[r²SCAN+rVV10] Tb-doped orthorhombic Pbcn HfO2 with 6.25% of cation sites doped and charge-compensating O vacancies on 1.56% of O sites, stress-free, one quasi-random Hf30Tb2O63 cell: mean net Bader charge of Tb = 2.21 e, mean net Bader charge of Hf = 2.73 e, mean net Bader charge of O = -1.37 e